* LaSiAsPH [#29], temperature: 300: Boltzmann equation in r2SCAN Tr(κL)/3 at room temperature from DFT (r2SCAN) and the Boltzmann transport equation 7.21 W/m·K, smallest principal value of the lattice thermal conductivity tensor at room temperature calculated with the r²SCAN functional 4.38 W/m·K, κL,max/κL,min (r2SCAN, 300 K) 2.3, mode-averaged phonon linewidth normalized by frequency at room temperature with the r2SCAN meta-GGA 1.2 %, off-diagonal fraction κOD/κL at room temperature (BTE, r2SCAN) 1.72 %